Relaxed structures from a DFT study of interstitial B near the interface of amorphous SiO2 on amorphous InGaZnO4

They can include metastable forms and reference structures, such as a clean host or a free molecule. Learned potentials proposed many of the starting structures, and made any amorphous part.

A periodic cell (BGa40In40O300Si70Zn40, charge +1), relaxed in HSE06:
491
Lattice="11 11 0 -11 11 0 0 0 26.3236" pbc="T T T"
O -4.287 4.537 0.037
Si -1.571 9.971 0.041
O 7.54 10.057 0.055
Si 9.214 10.184 0.129
O -4.429 15.324 0.117
O 2.068 2.554 0.162
O -3.234 9.823 0.244
O -1.057 11.438 0.246
O -6.335 13.484 0.167
O -3.913 12.678 0.337
O 1.542 7.569 0.373
O 6.566 12.925 0.423
O 9.571 11.678 0.488
Zn -1.872 13.057 0.514
In 4.405 5.381 0.575
O -1.34 6.146 0.599
O 4.499 14.784 0.582
Zn 0.283 16.888 0.619
O 1.475 18.583 0.551
Ga 6.17 11.158 0.693
Zn 8.596 13.243 0.668
Zn 0.547 5.917 0.774
O 2.028 10.443 0.767
O -8.474 10.804 0.805
Ga -4.546 11.037 0.768
O 2.079 13.527 0.752
In -5.68 5.823 0.998
O -4.175 7.275 1.001
O -0.859 8.994 1.149
O -1.64 17.113 1.087
O -1.138 20.151 1.243
O 6.496 7.833 1.291
Ga 1.029 8.976 1.662
In -2.242 7.503 1.91
In -2.517 18.706 1.925
Zn 2.908 14.908 2.002
Ga 0.841 19.675 2.023
O -1.894 14.219 2.063
O -2.124 3.347 2.213
O 0.875 4.696 2.244
In 1.912 12.032 2.243
O 0.997 15.816 2.195
In -9.031 12.084 2.27
O -4.964 10.781 2.501
O 6.129 10.77 2.477
Zn 5.575 8.868 2.627
O 4.269 16.424 2.733
O 4.37 5.445 2.774
Zn -6.431 9.444 2.789
Ga -0.469 3.597 2.915
O 2.277 8.257 2.915
O -8.309 8.503 2.866
Ga -0.315 14.641 2.866
Zn 2.674 4.416 2.983
O 0.302 1.956 3.147
O -0.529 7.18 3.147
O -10.209 10.295 3.053
O 0.708 10.31 3.115
O -0.098 18.491 3.146
O 3.447 10.888 3.25
O 5.898 13.797 3.229
O -4.996 13.854 3.168
O 0.413 13.04 3.303
Zn -3.122 13.47 3.313
O -7.476 11 3.47
O -8.033 13.578 3.51
O 3.091 13.566 3.461
O -2.937 8.557 3.63
Zn 7.758 13.539 3.558
Zn 3.555 7.034 3.697
O 8.057 8.566 3.777
Ga 5.481 15.473 3.834
Ga -5.359 15.567 3.784
Zn 3.629 18.025 3.797
Zn -3.583 10.318 3.874
O -4.05 5.588 3.979
Ga 2.252 9.754 4.048
Zn 7.46 10.382 3.973
In 4.959 12.085 3.976
O -3.909 16.642 4.011
Zn 0.759 16.913 3.971
In -5.901 12.235 4.073
Zn 0.505 5.934 4.185
Ga -8.784 9.884 4.194
O -2.44 11.872 4.195
O 5.075 8.122 4.317
O -5.9 8.247 4.295
O 8.541 11.921 4.309
O -0.654 15.514 4.519
O -0.76 4.385 4.608
O 2.378 5.695 4.618
In -0.386 0.65 4.65
In -0.346 11.639 4.651
Zn -4.197 7.401 4.837
In -1.162 8.245 4.778
In -1.123 19.149 4.839
O 2.391 17.157 4.969
Zn 6.794 7.336 5.051
Ga 2.568 13.237 5.202
O 6.083 10.839 5.272
O -4.799 10.91 5.304
Ga -8.444 13.155 5.288
O -9.324 11.55 5.408
O 1.713 11.627 5.424
In -2.572 15.904 5.442
In -2.679 4.95 5.467
O -6.22 15.553 5.455
O 4.724 15.587 5.498
O -3.733 14.165 5.623
O 7.252 14.155 5.617
O -8.404 9.031 5.736
O 2.604 9.03 5.685
O -0.463 9.853 5.74
O -0.478 20.853 5.681
O -2.415 6.964 5.879
O -6.746 12.851 5.923
O 4.267 12.883 5.913
O -2.4 17.924 5.944
O 0.213 7.013 6.033
Zn -5.931 9.335 6.013
Zn 4.982 9.31 5.978
O 0.173 18.024 6.123
Ga 3.136 4.975 6.228
O 1.86 3.524 6.349
O -0.918 12.859 6.319
O 1.863 14.583 6.292
Ga 3.127 16.003 6.324
O -0.874 1.825 6.367
Zn -0.157 3.624 6.442
In -3.079 12.273 6.354
In 7.964 12.315 6.446
Zn -0.122 14.639 6.368
Ga 1.869 18.543 6.548
Ga 1.796 7.686 6.636
Ga 5.599 14.501 6.762
Ga -5.343 14.56 6.775
O -4.765 7.964 6.974
O 6.222 7.966 6.983
In 1.971 10.565 7.235
O -1.564 4.803 7.324
O 2.924 6.424 7.307
In -8.996 10.485 7.295
O -1.529 15.768 7.333
O 8.177 10.515 7.42
Ga -1.02 6.646 7.466
O -2.845 10.536 7.462
O 2.99 17.406 7.473
Ga -1.008 17.639 7.535
Zn -0.982 9.883 7.624
O 4.201 10.15 7.581
O -6.759 10.158 7.589
O 6.12 12.828 7.645
O -4.887 12.865 7.633
Zn -0.955 20.848 7.581
O -4.411 4.907 7.666
Ga -6.492 11.975 7.7
Ga 4.495 11.963 7.65
O -4.385 15.94 7.7
Ga -3.472 8.865 7.912
Ga 7.526 8.876 7.911
O -7.011 14.944 7.907
O 3.988 14.907 7.933
O -1.765 8.154 8.249
O 1.577 8.684 8.216
O -8.268 12.287 8.153
O 2.746 12.285 8.199
O 1.567 19.628 8.202
O -1.78 19.162 8.287
Zn -0.645 1.653 8.428
Ga 2.378 3.051 8.431
Zn -5.311 6.632 8.392
Zn 5.743 6.633 8.44
Zn -0.657 12.681 8.37
O -10.689 10.981 8.475
O 0.307 11.014 8.468
O -2.527 13.238 8.472
O 8.48 13.246 8.475
Ga 2.39 14.038 8.488
Ga -3.068 4.038 8.649
Ga -3.035 15.037 8.638
O 0.536 3.278 8.748
O 0.372 6.189 8.731
O 0.556 14.267 8.762
O 0.356 17.183 8.8
In 2.293 6.958 9.395
Ga -4.197 12.503 9.416
Ga 6.755 12.492 9.449
In 2.285 17.984 9.424
O -6.648 7.649 9.508
O 4.331 7.63 9.47
Ga -0.235 4.726 9.637
O -4.147 9.131 9.618
O 6.828 9.145 9.605
In 4.722 9.612 9.73
O -5.985 11.722 9.691
O 4.997 11.706 9.704
Ga -0.223 15.698 9.668
In -6.245 9.623 9.759
Zn -6.193 15.075 9.832
O -2.061 4.913 9.943
O -4.391 14.323 9.946
Zn 4.811 15.106 9.857
Zn 0.912 9.671 10.02
O 6.603 14.317 9.95
O -2.054 15.909 9.953
Zn 0.893 20.648 10.013
O -7.906 14.021 10.238
O 3.113 14.028 10.277
O -4.708 6.135 10.433
O -4.699 17.171 10.447
O 3.486 5.56 10.565
O 3.482 16.574 10.581
O -8.154 10.135 10.751
O 2.838 10.127 10.764
O 7.65 11.728 10.846
In -2.664 9.712 10.932
In 8.329 9.696 10.923
O -0.707 10.364 10.871
O 10.285 10.361 10.876
O -3.355 11.734 10.85
In -7.87 12.132 11.015
In 3.145 12.126 11.018
O 1.383 7.99 11.076
O 1.382 19.009 11.109
Ga -3.075 5.848 11.237
Ga -3.066 16.853 11.242
O 0.527 4.993 11.301
Ga -6.219 6.742 11.32
Ga 4.772 6.728 11.331
O 0.531 15.983 11.332
O -1.235 2.501 11.446
O -1.239 13.509 11.45
Zn 2.35 4.281 11.519
Zn 2.358 15.293 11.538
O -2.027 7.284 11.682
O -2.022 18.291 11.686
In 7.747 13.646 11.846
In -3.263 13.658 11.836
Ga -0.42 0.896 11.887
Ga -0.419 11.905 11.879
O 1.275 1.598 12.006
O 4.745 8.49 12.045
O 1.28 12.593 12.004
O -6.243 8.505 12.05
In 0.126 6.919 12.346
O -5.283 13.51 12.362
O 5.724 13.498 12.357
In 0.13 17.914 12.362
Zn -0.425 3.843 12.602
O -3.399 4.631 12.582
Zn -0.435 14.843 12.618
O -3.409 15.639 12.584
In -8.302 8.921 12.735
In 2.694 8.919 12.734
O -3.423 9.501 12.844
O 7.572 9.491 12.837
O 4.565 5.713 13.069
O -7.394 12.144 13.075
O 3.611 12.138 13.08
O 4.579 16.717 13.064
O 2.193 6.866 13.377
O -1.071 11.048 13.441
O 2.203 17.865 13.388
O 2.454 4.178 13.452
Zn -2.486 7.908 13.544
Ga -5.241 9.203 13.529
Ga 5.755 9.196 13.523
O 9.929 11.041 13.45
Si -5.883 12.547 13.548
Si 5.122 12.542 13.548
O 2.469 15.178 13.466
O -0.75 5.498 13.641
O -0.769 16.502 13.645
Zn -2.486 18.907 13.55
O -0.592 8.388 13.706
O -5.072 11.143 13.673
O 5.93 11.135 13.674
O -0.59 19.385 13.72
O -9.626 10.136 13.756
O 1.371 10.131 13.758
Zn -3.093 11.207 13.817
Zn 7.907 11.19 13.83
Si 3.116 5.629 13.89
In -5.041 15.23 13.9
In 5.962 15.23 13.894
Si 3.134 16.629 13.891
In 1.915 2.07 14.015
O -2.766 13.111 14.023
In 1.917 13.071 14.008
O 8.239 13.096 14.023
O -0.132 2.696 14.142
O -0.132 13.696 14.15
Si -0.158 9.877 14.162
Si -0.151 20.874 14.167
O -4.345 7.758 14.393
O 6.654 7.764 14.406
O -6.914 9.222 14.504
O 4.089 9.22 14.506
O -5.887 13.55 14.784
O 5.126 13.548 14.782
Si -1.516 2.554 14.98
Si -1.519 13.559 14.984
Si -1.23 5.456 15.182
Si -1.23 16.463 15.191
O -2.333 6.647 15.399
O -2.339 17.648 15.411
O -1.893 4.031 15.538
O -4.624 5.304 15.523
O 3.419 5.651 15.477
O -4.639 16.311 15.527
O 3.459 16.642 15.472
Si -3.981 6.732 15.611
O -1.886 15.036 15.552
Si -3.985 17.734 15.621
O -0.623 10.023 15.725
O -0.602 21.026 15.732
O -8.921 12.987 15.99
O 2.097 12.992 15.978
O 0.048 5.696 16.122
Si -6.937 9.681 16.073
Si 4.07 9.687 16.073
O 0.058 16.722 16.109
O -1.248 1.557 16.219
O -1.263 12.551 16.213
O -5.61 10.575 16.281
O 5.396 10.585 16.281
O -3.099 10.785 16.44
O 7.915 10.796 16.417
O -8.241 10.505 16.512
O 2.757 10.503 16.504
Si -1.491 11.016 16.652
Si 9.523 11.019 16.651
Si 3.6 5.13 17.004
O -4.329 7.407 17.03
O 6.677 7.401 17.048
O -6.621 14.741 17.047
Si 3.618 16.112 16.996
O -6.774 8.431 17.064
O 4.243 8.446 17.074
Si 2.469 11.981 17.141
O 4.402 14.727 17.066
Si -4.483 11.182 17.236
Si 6.535 11.19 17.224
Si -8.53 11.981 17.152
O -4.695 12.777 17.386
O 6.317 12.781 17.394
O 2.103 4.977 17.628
Si 0.586 5.529 17.619
O 2.116 15.967 17.595
Si 0.614 16.549 17.601
Si -5.727 7.487 17.845
Si 5.283 7.502 17.865
Si -6.041 13.531 17.916
Si 4.959 13.509 17.933
O 4.482 17.096 17.949
O 4.472 6.115 17.954
O -7.214 12.423 18.006
O 3.789 12.401 17.998
O -1.099 10.789 18.19
O 9.905 10.774 18.19
O -9.713 11.87 18.249
O 1.274 11.893 18.226
O 0.611 18.037 18.245
O 0.553 7.011 18.27
O -0.399 4.559 18.474
O -0.365 15.582 18.453
O -4.51 10.52 18.711
O 6.545 10.53 18.699
Si -0.089 11.732 19.044
Si -0.074 0.686 19.063
O -0.874 2.073 19.289
O -5.268 8.061 19.292
O 5.752 8.1 19.306
O -0.896 13.116 19.255
O -5.635 14.121 19.374
O 5.335 14.056 19.42
O 2.597 8.18 19.523
O 2.626 19.168 19.581
Si -0.639 3.588 19.735
Si 1.178 7.42 19.684
Si -0.642 14.63 19.721
Si 1.2 18.407 19.686
Si -5.089 9.57 19.874
Si 5.898 9.631 19.865
O 4.365 10.027 20.231
O -6.588 9.964 20.369
O 3.063 14.901 20.435
O 3.166 4.015 20.485
O 1.43 6.075 20.538
O 0.19 8.419 20.479
O -10.767 11.014 20.49
O 0.224 11.063 20.472
O 1.429 17.04 20.497
O 0.196 19.38 20.494
Si -6.236 14.893 20.635
O -1.865 15.214 20.621
O 0.654 3.586 20.69
O -1.905 4.087 20.652
O 0.617 14.569 20.716
Si 4.642 14.787 20.66
O 5.311 5.416 20.785
Si 3.346 8.903 20.768
Si -7.65 8.856 20.86
O 5.145 16.313 20.858
Si 1.808 4.615 21.076
Si 1.775 15.594 21.088
O -4.164 9.657 21.185
O 6.717 9.811 21.234
Si 0.625 9.752 21.302
Si 0.61 20.704 21.342
O 4.076 7.735 21.634
O 2.208 9.657 21.63
O -6.969 7.664 21.74
O -8.807 9.615 21.695
Si -6.024 6.393 22.038
Si 5.06 6.5 21.958
O 4.905 13.957 22.02
O -5.891 14.057 21.975
Si -2.247 3.967 22.214
O -4.509 6.902 22.241
Si -2.163 15.01 22.194
O -3.291 13.873 22.323
O 6.494 7.067 22.383
O 7.46 14.085 22.534
O -4.878 11.744 22.631
O 1.905 4.747 22.68
O -2.085 8.009 22.745
O -0.122 9.776 22.715
Si -4.18 10.287 22.691
O 1.945 15.828 22.675
O -0.161 20.737 22.738
Si 6.771 10.352 22.776
Si -4.723 13.327 22.802
O 6.115 11.831 22.912
O -2.641 16.369 22.945
O -0.934 3.348 22.977
O -2.422 5.416 22.961
Si 6.049 13.421 23.007
O -0.83 14.597 23.002
Si -3.165 6.878 23.074
O -2.617 10.561 23.077
O 8.36 10.568 23.07
O -2.089 18.981 23.051
O 4.401 5.663 23.201
Si -3.202 17.846 23.279
Si -1.528 9.415 23.364
O 4.379 16.617 23.364
Si 9.453 9.457 23.475
Si 3 5.125 23.786
O -4.838 9.314 23.776
O 6.107 9.357 23.825
Si 2.909 16.136 23.916
O -4.903 13.692 24.372
Si -0.689 3.147 24.529
O 3.26 3.657 24.509
O 5.685 13.904 24.517
O 2.365 6.377 24.62
Si -0.529 14.642 24.588
O -3.546 6.906 24.658
O 2.888 14.768 24.802
O 2.373 17.413 24.781
O 0.309 1.91 24.94
O -1.293 9.247 24.945
O 2.679 9.216 24.93
O -7.61 11.876 24.887
O 0.61 13.538 24.895
O -3.576 17.802 24.879
O 2.803 12.006 25.088
O -1.259 20.559 25.053
O -8.13 9.138 25.158
O -0.27 16.104 25.233
O -2.065 3.344 25.322
O -1.958 14.263 25.32
O 0.429 4.081 25.451
Si 2.715 7.693 25.54
Si -7.594 13.385 25.486
Si 2.128 13.461 25.452
In -2.603 5.357 25.636
In -4.764 8.424 25.607
In 6.103 8.429 25.618
B 0.994 2.833 25.695
Si -7.584 10.521 25.837
Si 3.056 10.553 25.81
Si 2.73 18.633 25.789
In -2.604 16.195 25.897
O 4.247 7.516 26.047
Si -4.815 13.843 25.964
Si 5.775 14.216 26.099
O -6.731 7.334 26.317
O -5.998 10.206 26.262
O 4.639 10.459 26.259
